First-principles data

Compound	Symmetry	Theory	E_f [eV atom⁻¹]
BiSr4S2	Cmcm, No. 63	r2SCAN+rVV10	-1.77